Computed values

OH-terminated amorphous SiO<sub>2</sub> (4.1 OH nm⁻²), surface Si atom (bonded to 3 O, and to C of the adsorbate; 3.5 Å below the adsorbate-free surface's top heavy atom) beside reacted AlEt3 (split into C4H10Al (on O) and C2H5 (on Si)), adsorption density 0.69 nm⁻² by HSE06 ΔSCF on r2SCAN+rVV10 geometries (remark: its lab check passed, but had no case like this; one small patch, and a learned potential made the glass; the surface is metastable, as it has a lower form; other products may be lower) => E<sub>B</sub>(Si 2p3/2) (adsorbate-free surface E<sub>vac</sub> = 0, calibrated to one experimental line) 108.04 eV, ΔE<sub>B</sub>(Si 2p3/2) relative to the substrate line -0.87 eV
dimerized Si(100) (2×1) with a monolayer of F, one on each dimer atom, surface Si atom (bonded to F and 2 Si, and to C of the adsorbate; 1.4 Å below the adsorbate-free surface's top heavy atom) beside reacted acetic acid (inserted into a surface Si-Si bond), adsorption density 0.85 nm⁻² by PBEsol ΔSCF on r2SCAN+rVV10 geometries (remark: other products may be lower) => E<sub>B</sub>(Si 2p3/2) (adsorbate-free surface E<sub>vac</sub> = 0, calibrated to one experimental line) 106.83 eV, ΔE<sub>B</sub>(Si 2p3/2) relative to the substrate line 1.20 eV
Si-terminated bare CoSi<sub>2</sub>(111) surface (outermost trilayer Si-Co-Si), surface Si atom (bonded to 3 Co and Si, and to N of the adsorbate; 0.1 Å above the adsorbate-free surface's top heavy atom) beside reacted SiH(NMe2)3 (split into C6H18N3Si (on Co and Si) and H (on Co)), adsorption density 0.91 nm⁻² by r2SCAN ΔSCF on r2SCAN+rVV10 geometries (remark: its lab check passed, but had no case like this; other products may be lower) => Fermi-referenced Si 2p3/2 XPS binding energy calibrated to a single measured peak 99.58 eV, ΔE<sub>B</sub>(Si 2p3/2) relative to the substrate line 0.19 eV, Si 2p3/2 initial-state shift vs. the substrate line 0.22 eV, core-hole screening contribution to the Si 2p3/2 BE shift relative to the substrate signal -0.03 eV
clean NiSi(010) (Pnma setting, b the shortest axis), Si atom (in SiH2; bonded to 2 H, and to 2 Si and Ni of the surface) of reacted SiH3 (split into SiH2 (on Ni and Si) and H (on Si)), adsorption density 0.89 nm⁻² by PBEsol ΔSCF on r2SCAN+rVV10 geometries (remark: its lab check passed, but had no case like this; the thin slab distorts; the surface is metastable, as it has a lower form; other products may be lower) => Fermi-referenced Si 2p3/2 XPS binding energy calibrated to a single measured peak 99.56 eV, ΔE<sub>B</sub>(Si 2p3/2) relative to the substrate line -0.20 eV
clean (0001) face of Al<sub>2</sub>O<sub>3</sub> in the alpha phase, Si atom (in SiH; bonded to H, and to 3 O of the surface) of reacted SiH2I2 (split into SiH (on O), H (on Al) and 2 × I (on Al)), adsorption density 0.73 nm⁻² by PBEsol ΔSCF on r2SCAN+rVV10 geometries (remark: its lab check passed, but had no case like this; other products may be lower) => E<sub>B</sub>(Si 2p3/2) (adsorbate-free surface E<sub>vac</sub> = 0, calibrated to one experimental line) 106.53 eV
TiSi<sub>2</sub>(001) (Strukturbericht C54, clean surface), surface Si atom (bonded to H, 3 Ti and 2 Si; 0.1 Å above the adsorbate-free surface's top heavy atom) beside reacted HCl (split into Cl (on Ti) and H (on Si and Ti)), adsorption density 0.64 nm⁻² by RPBE ΔSCF on r2SCAN+rVV10 geometries (remark: its lab check passed, but had no case like this; the thin slab distorts; the surface is metastable, as it has a lower form; includes a rearrangement of the slab; other products may be lower) => Fermi-referenced Si 2p3/2 XPS binding energy calibrated to a single measured peak 99.48 eV, ΔE<sub>B</sub>(Si 2p3/2) relative to the substrate line 0.40 eV
(0001)-oriented β-Si<sub>3</sub>N<sub>4</sub> with surface concentrations of 6.0 × 10¹⁴ NH<sub>2</sub>/cm² and 6.0 × 10¹⁴ NH/cm², Si atom (in Cl3Si; bonded to 3 Cl, and to N of the surface) of the adsorbed product of the step N-H* + SiCl4 → N-SiCl3* + HCl, adsorption density 0.67 nm⁻² by PBEsol ΔSCF on r2SCAN+rVV10 geometries (remark: its lab check passed, but had no case like this; the product may have lower forms) => E<sub>B</sub>(Si 2p3/2) (adsorbate-free surface E<sub>vac</sub> = 0, calibrated to one experimental line) 107.15 eV, ΔE<sub>B</sub>(Si 2p3/2) relative to the substrate line 2.60 eV